r²SCAN+rVV10 gives the ligand transfer F* + Si(CH3)4 → CH3* + SiF(CH3)3, which hands CH3 to a top Al atom (originally bonded to 6 F) on α-AlF3(01-12) at its sixfold site (1.92 nm² cell) (remark: the product has a lower form) a r(C-Al) in the product, atoms meant to bond of 2.58 Å.